Simulation summary

a (100)-oriented tetragonal TaRuRhGe surface (space group #119) (4.0 Å film) was studied in PBEsol, where its vacuum work function equals 4.5 eV.
Within AM05, orthorhombic Ge3Si13 (space group #25) is found to have a calculated largest spacing between adjacent energy levels near the Fermi level of 0.367 eV and a calculated gap between the highest occupied and lowest unoccupied levels of 0.367 eV.
Within r2SCAN+D3(BJ)-ATM, a (11-20)-oriented rhombohedral Al3B2As5 surface (space group #160) (7.5 Å film) is found to have a calculated bandgap energy of 1.1 eV.
Within PBEsol, a (001)-oriented tetragonal ScFe4P2 surface (space group #136) (5.3 Å film) is found to have a surface energy of 2.8 J m-2.